Formula; Case; Functional; Computed minimum direct energy gap [eV]
MoTe2; sheet, two layers, parallel, Te over Te; HSEsol; 1.623
Sb₂SeTe₂; 2D sheet, two monolayers in the same orientation, tellurium above selenium; PBE+D3; 0.418
platinum(IV) selenide; 2D sheet, bilayer, 180° twist, Se above subsurface Se; DFT (PBE); 1.084
indium(II) sulfide; 2D sheet, bilayer, parallel stacking, S above a hollow site; PBEsol+D3; 1.299
BiSbSe₃; 2D sheet; DFT (LDA); 1.014
BiInSeTe₂; 2D sheet, two monolayers in the same orientation, tellurium above selenium; PBE+D3(BJ); 0.579
Ge₂SbBiSe₅; 2D sheet, parallel-stacked bilayer, Se on top of Se; hybrid DFT (HSE06); 0.948
gallium(II) selenide; 2D sheet, 180°-twisted bilayer, Se-on-Se stacking; LAK; 2.517